Q: What does rev-vdW-DF2//PBE0-D3(BJ) give for the gas-phase reaction BHBr2 → BHBr + Br (remark: not checked against measurements)?
A: The reaction enthalpy at 298 K is 424.6 kJ/mol.

Task: estimate the RPBE result for the extrinsic stacking fault on (1 1 1) with displacement vector 1/6[1 1 -2] on each of two planes in fcc Au (remark: not checked against measurements).
Answer: stacking fault energy 0.026 J/m²

Q: What does rev-vdW-DF2 with HSE06 band edges give for Li incorporated on the Ge sublattice in zinc-blende Ge0.5Si0.5 (using elemental reference phases for the atomic chemical potentials) (remark: not converged with the cell's size; not checked against measurements)?
A: The formation energy with Fermi level in mid gap is 1.94 eV and the most stable charge with Fermi level in mid gap is -1 e.

Task: estimate the HSE06 hybrid DFT result for substitutional V at the W site in freestanding monolayer 2H-WSe2 under 2% biaxial tensile strain (remark: depends on the cell's size; such values missed their lab check).
Answer: transition level above valence band (+1/0) -0.09 eV, transition level below conduction band (+1/0) 1.88 eV and transition level relative to the vacuum level (+1/0) -5.65 eV

Task: estimate the LAK on r2SCAN geometries result for an In atom (bonded to 6 O at 2.11 to 2.30 Å) in amorphous In-Ga-Zn-O (In:Ga:Zn = 1:2:1) (non-defective cell, melt-quench realization 1) (remark: such values missed their lab check, which had only other elements; a learned potential made the glass).
Answer: quadrupole coupling C_Q of ¹¹⁵In -88 MHz

Task: estimate the rev-vdW-DF2 result for atomic hydrogen on Ru(0001) (9 H adatoms per cell (15.7 nm⁻²), the most weakly bound one in its preferred site while the rest remain adsorbed).
Answer: largest displacement of a host atom (in the cell, from all its H atoms together) 0.04 Å and strain energy of the host lattice (in the cell, from all its H atoms together) 0.12 eV

Q: What does HSE06 on r2SCAN geometries give for an H atom (neighbours Ga at 1.84 Å (which has 4 O), In at 2.01 Å (5 O); nearest O at 2.39 and 2.40 Å) at interstitial H (charge 0; as H on metal; nearest metals Ga at 1.8 Å, In at 2.0 Å, Zn at 2.4 Å, In at 2.5 Å and Ga at 2.8 Å) in amorphous In-Ga-Zn-O (In:Ga:Zn = 3:2:1) (remark: a learned potential made the glass; the structure isn't a minimum in HSE06; this form is never the stable one in HSE06)?
A: The net s spin on the atom (in its PAW sphere) is 0.114 electrons.

Q: What does PBE0-D3(BJ)//ωB97X-D3(BJ) give for gaseous AsH2(OtBu) (name: (tert-butoxy)arsine) (remark: not checked against measurements; the ion is at best metastable)?
A: The adiabatic ionization energy is 8.58 eV, the adiabatic electron affinity is -0.19 eV and the anion vertical detachment energy is 1.24 eV.